Calculated properties

| crystal | system | functional | Ni–N bond length (additional bond between the reactants) [Å] | Mayer bond order (MBO) of the additional Ni–N bond linking the reactants | total Hirshfeld charge of the reactant 1 fragment [e] | net spin population on the first reactant fragment |
|---|---|---|---|---|---|---|
| the product complex of the gas-phase abstraction Ni(acac)2 + NH2 → Ni(CH3C(O)CHC(CH2)O)(acac) + NH3 | quartet; acac: acetylacetonate | ωB97X-V | 2.10 | 0.40 | -0.09 | 2.96 |